Simulation summary

| crystal | symmetry | functional | result |
|---|---|---|---|
| CoU2S5 | C2/c | DFT-r2SCAN | one-dimensional rms displacement of Co atoms at 298 K 0.112 Å; one-dimensional rms displacement of U atoms at 298 K 0.086 Å; one-dimensional rms displacement of S atoms at 298 K 0.093 Å |
| FeTiSbO6 | P42nm | r2SCAN+U | one-dimensional rms displacement of Fe atoms at 298 K 0.064 Å; one-dimensional rms displacement of Ti atoms at 298 K 0.062 Å; one-dimensional rms displacement of Sb atoms at 298 K 0.052 Å; one-dimensional rms displacement of O atoms at 298 K 0.071 Å |
| Cs3AlTe3 | P21/c | r2SCAN+rVV10 | one-dimensional rms displacement of Cs atoms at 298 K 0.196 Å; one-dimensional rms displacement of Al atoms at 298 K 0.147 Å; one-dimensional rms displacement of Te atoms at 298 K 0.168 Å |
| anti-Ruddlesden-Popper Ca4P2O | - | DFT-r2SCAN | one-dimensional rms displacement of Ca atoms at 298 K 0.108 Å; one-dimensional rms displacement of P atoms at 298 K 0.093 Å; one-dimensional rms displacement of O atoms at 298 K 0.109 Å |
| orthorhombic ReO2 | - | DFT-r2SCAN | one-dimensional rms displacement of Re atoms at 298 K 0.039 Å; one-dimensional rms displacement of O atoms at 298 K 0.060 Å |
| Mn2ZrS4 | P4122 | DFT-r2SCAN | one-dimensional rms displacement of Mn atoms at 298 K 0.111 Å; one-dimensional rms displacement of Zr atoms at 298 K 0.105 Å; one-dimensional rms displacement of S atoms at 298 K 0.100 Å |
| Cu6SnWSe8 | F-43m | DFT-r2SCAN | one-dimensional rms displacement of Cu atoms at 298 K 0.125 Å; one-dimensional rms displacement of Sn atoms at 298 K 0.098 Å; one-dimensional rms displacement of W atoms at 298 K 0.089 Å; one-dimensional rms displacement of Se atoms at 298 K 0.104 Å |
| half-Heusler TbNiSb | - | DFT-r2SCAN | one-dimensional rms displacement of Tb atoms at 298 K 0.071 Å; one-dimensional rms displacement of Ni atoms at 298 K 0.084 Å; one-dimensional rms displacement of Sb atoms at 298 K 0.070 Å |
| Na3Sr3GaP4 | P63mc | r2SCAN+rVV10 | one-dimensional rms displacement of Na atoms at 298 K 0.154 Å; one-dimensional rms displacement of Sr atoms at 298 K 0.103 Å; one-dimensional rms displacement of Ga atoms at 298 K 0.091 Å; one-dimensional rms displacement of P atoms at 298 K 0.098 Å |
| SrAg2 | Imma | DFT-r2SCAN | one-dimensional rms displacement of Sr atoms at 298 K 0.116 Å; one-dimensional rms displacement of Ag atoms at 298 K 0.125 Å |
| DyAgTe2 | P-421m | r2SCAN+rVV10 | one-dimensional rms displacement of Ag atoms at 298 K 0.158 Å; one-dimensional rms displacement of Dy atoms at 298 K 0.107 Å; one-dimensional rms displacement of Te atoms at 298 K 0.109 Å |
| Na2PdCl4 | P4/ncc | DFT-r2SCAN | one-dimensional rms displacement of Na atoms at 298 K 0.175 Å; one-dimensional rms displacement of Pd atoms at 298 K 0.136 Å; one-dimensional rms displacement of Cl atoms at 298 K 0.158 Å |
| Mg2NiF6 | P42/mnm | r2SCAN+U | one-dimensional rms displacement of Mg atoms at 298 K 0.076 Å; one-dimensional rms displacement of Ni atoms at 298 K 0.071 Å; one-dimensional rms displacement of F atoms at 298 K 0.093 Å |
| BaMn3(P2O7)2 | P21/c | r2SCAN+U | one-dimensional rms displacement of Ba atoms at 298 K 0.095 Å; one-dimensional rms displacement of Mn atoms at 298 K 0.085 Å; one-dimensional rms displacement of P atoms at 298 K 0.073 Å; one-dimensional rms displacement of O atoms at 298 K 0.096 Å |
| AgF3 | Pnma | DFT-r2SCAN | one-dimensional rms displacement of Ag atoms at 298 K 0.087 Å; one-dimensional rms displacement of F atoms at 298 K 0.142 Å |
| SrSnS3 | Pnma | DFT-r2SCAN | one-dimensional rms displacement of Sr atoms at 298 K 0.107 Å; one-dimensional rms displacement of Sn atoms at 298 K 0.089 Å; one-dimensional rms displacement of S atoms at 298 K 0.094 Å |
| K2ThSeS2 | C2/m | r2SCAN+rVV10 | one-dimensional rms displacement of K atoms at 298 K 0.146 Å; one-dimensional rms displacement of Th atoms at 298 K 0.091 Å; one-dimensional rms displacement of Se atoms at 298 K 0.105 Å; one-dimensional rms displacement of S atoms at 298 K 0.108 Å |
| B33 HfPt | - | DFT-r2SCAN | one-dimensional rms displacement of Hf atoms at 298 K 0.069 Å; one-dimensional rms displacement of Pt atoms at 298 K 0.072 Å |
| 21H-SiC | P3m1 | DFT-r2SCAN | one-dimensional rms displacement of Si atoms at 298 K 0.050 Å; one-dimensional rms displacement of C atoms at 298 K 0.054 Å |
| ScSbO4 | P21/c | DFT-r2SCAN | one-dimensional rms displacement of Sc atoms at 298 K 0.067 Å; one-dimensional rms displacement of Sb atoms at 298 K 0.050 Å; one-dimensional rms displacement of O atoms at 298 K 0.074 Å |
| Ca2NCl | R-3m | DFT-r2SCAN | one-dimensional rms displacement of Ca atoms at 298 K 0.082 Å; one-dimensional rms displacement of N atoms at 298 K 0.085 Å; one-dimensional rms displacement of Cl atoms at 298 K 0.101 Å |
| MgCoGaO4 | P4122 | r2SCAN+U | one-dimensional rms displacement of Mg atoms at 298 K 0.064 Å; one-dimensional rms displacement of Co atoms at 298 K 0.049 Å; one-dimensional rms displacement of Ga atoms at 298 K 0.057 Å; one-dimensional rms displacement of O atoms at 298 K 0.063 Å |
| Ba2Fe2OSe2F2 | I4/mmm | DFT-r2SCAN | one-dimensional rms displacement of Ba atoms at 298 K 0.092 Å; one-dimensional rms displacement of Fe atoms at 298 K 0.104 Å; one-dimensional rms displacement of O atoms at 298 K 0.103 Å; one-dimensional rms displacement of Se atoms at 298 K 0.090 Å; one-dimensional rms displacement of F atoms at 298 K 0.107 Å |
| WNi4 | I4/m | DFT-r2SCAN | one-dimensional rms displacement of W atoms at 298 K 0.053 Å; one-dimensional rms displacement of Ni atoms at 298 K 0.062 Å |
| InAl3As4 | P-43m | DFT-r2SCAN | one-dimensional rms displacement of In atoms at 298 K 0.097 Å; one-dimensional rms displacement of Al atoms at 298 K 0.092 Å; one-dimensional rms displacement of As atoms at 298 K 0.087 Å |
| V2B3 | Cmcm | DFT-r2SCAN | one-dimensional rms displacement of V atoms at 298 K 0.046 Å; one-dimensional rms displacement of B atoms at 298 K 0.057 Å |
| PrY3S6 | P21/m | DFT-r2SCAN | one-dimensional rms displacement of Pr atoms at 298 K 0.082 Å; one-dimensional rms displacement of Y atoms at 298 K 0.086 Å; one-dimensional rms displacement of S atoms at 298 K 0.088 Å |
| L21 ScNi2Al | - | DFT-r2SCAN | one-dimensional rms displacement of Sc atoms at 298 K 0.077 Å; one-dimensional rms displacement of Ni atoms at 298 K 0.095 Å; one-dimensional rms displacement of Al atoms at 298 K 0.079 Å |
| CdZnSeS | P3m1 | DFT-r2SCAN | one-dimensional rms displacement of Cd atoms at 298 K 0.127 Å; one-dimensional rms displacement of Zn atoms at 298 K 0.118 Å; one-dimensional rms displacement of Se atoms at 298 K 0.103 Å; one-dimensional rms displacement of S atoms at 298 K 0.111 Å |
| FeVMoO7 | P-1 | r2SCAN+U | one-dimensional rms displacement of Fe atoms at 298 K 0.084 Å; one-dimensional rms displacement of V atoms at 298 K 0.079 Å; one-dimensional rms displacement of Mo atoms at 298 K 0.094 Å; one-dimensional rms displacement of O atoms at 298 K 0.129 Å |
| BaCuScS3 | Cmcm | DFT-r2SCAN | one-dimensional rms displacement of Ba atoms at 298 K 0.100 Å; one-dimensional rms displacement of Cu atoms at 298 K 0.106 Å; one-dimensional rms displacement of Sc atoms at 298 K 0.086 Å; one-dimensional rms displacement of S atoms at 298 K 0.086 Å |
| ScGe2 | Cmcm | DFT-r2SCAN | one-dimensional rms displacement of Sc atoms at 298 K 0.076 Å; one-dimensional rms displacement of Ge atoms at 298 K 0.087 Å |